Computed values

With DFT-PBEsol, we obtain for Co diffusion along the bcc Nb Σ5[001](210) STGB (remark: the same calculation in r2SCAN missed its lab check) an activation energy for migration of the Co–vacancy pair on Nb sites along [001] of 1.92 eV, an activation energy for migration of the Co–vacancy pair on Nb sites along [1-20] of 2.26 eV and an Em(Co_i) along [001], interstitial or interstitialcy of 1.26 eV.